Calculated properties

SrMg5S6 (C2/m) was studied in PET-OMAD-S (machine-learned potential), where its Debye temperature ΘD from the average sound velocity equals 484.7 K.
CaMgYZn (P4mm) was studied in PBEsol, where its Debye temperature ΘD from the average sound velocity equals 276.6 K.
Within PBEsol, ordered InP0.8Sb0.2 (Imm2) is found to have a Debye temperature ΘD from the average sound velocity of 266.2 K.
Zr2CoNiBi2 (P-4m2) was studied in PBEsol, where its Debye temperature ΘD from the average sound velocity equals 303.6 K.
Within PBEsol, Ti2VSi2Ge (Cmmm) is found to have a Debye temperature ΘD from the average sound velocity of 423.4 K.
Within HSE06, Mg6TeSe5 (C2/m) is found to have a Debye temperature ΘD from the average sound velocity of 371.0 K.
Within PBEsol, Sc4P3N (Pm-3m) is found to have a Debye temperature ΘD from the average sound velocity of 600.8 K.
Within GFN1-xTB (tight binding), Al3Ga3PAs5 (R3) is found to have a Debye temperature ΘD from the average sound velocity of 318.1 K.
Ni2V2O7 (C2/c) was studied in MACE-MPA-0 (machine-learned potential) (remark: not the ground state), where its Debye temperature ΘD from the average sound velocity equals 365.2 K.
ordered Al0.5Ga0.5PTe2Se2 (P1) was studied in r2SCAN, where its Debye temperature ΘD from the average sound velocity equals 172.3 K.
Sn2Si5C (Cm) was studied in PET-OMAD-S (machine-learned potential), where its Debye temperature ΘD from the average sound velocity equals 410.4 K.
Within HSE06, SrPbZr3O8 (Cm) is found to have a Debye temperature ΘD from the average sound velocity of 366.3 K.
Y2SiSe (R-3m) was studied in PBEsol, where its Debye temperature ΘD from the average sound velocity equals 334.2 K.
YSc2Al2N5 (C2/m) was studied in SevenNet-0 (machine-learned potential), where its Debye temperature ΘD from the average sound velocity equals 714.0 K.
Mg2Ir3Zn6 (C2/m) was studied in PBEsol, where its Debye temperature ΘD from the average sound velocity equals 291.8 K.
Zn7Ga3 (P-1) was studied in r2SCAN, where its Debye temperature ΘD from the average sound velocity equals 215.2 K.
Within PBEsol, Ti5NbRu6 (Immm) is found to have a Debye temperature ΘD from the average sound velocity of 483.8 K.
Within PBEsol, K3F2Br (Immm) is found to have a Debye temperature ΘD from the average sound velocity of 231.8 K.
Within PBEsol, Y3Te2S2 (C2/m) is found to have a Debye temperature ΘD from the average sound velocity of 266.5 K.
Within PBEsol, Ti2Zn5Si (Pbam) is found to have a Debye temperature ΘD from the average sound velocity of 471.9 K.
Mg2La3Au3Sn (Amm2) was studied in PBEsol, where its Debye temperature ΘD from the average sound velocity equals 207.4 K.
Within PBEsol, ordered Mg0.5Zn0.5S0.75Te0.25 (Cm) is found to have a Debye temperature ΘD from the average sound velocity of 285.8 K.
Within PET-OMat-S (machine-learned potential), Mg4Ce2PtCu (Amm2) is found to have a Debye temperature ΘD from the average sound velocity of 259.9 K.
Within PBEsol, RhNi3Si2 (Pmc21) is found to have a Debye temperature ΘD from the average sound velocity of 457.3 K.